Task: estimate the hybrid DFT (HSE06) result for GdGePd2Si (space group Cmcm).
Answer: density of states within about 0.4 eV of the Fermi level 0.370 states/eV per atom, spin polarisation near the Fermi level -5.70 %, largest spin moment on one atom 7.122 μB and energy of mixing from GdPd2Si2 and GdPd2Ge2 in the I4/mmm structure -4.046 meV/atom

Q: What does DFT (r2SCAN) give for a (1 0 0) slab of lanthanum tin oxide La4Sn2O (space group I4/mmm) (4.8 Å film)?
A: The surface energy is 0.79 J/m2.

Q: What does DFT-PBEsol give for a (1 0 0) slab of AlCaN3Si (space group P2_1) (9.8 Å film)?
A: The surface energy is 1.58 J/m2.

Q: What does HISS give for the Cd_Zn defect (8-fold site) in intermetallic Ca2Zn3Ga4Sn (space group C222) (1 in 9)?
A: The density of states within about 0.4 eV of the Fermi level is 0.180 states/eV per atom.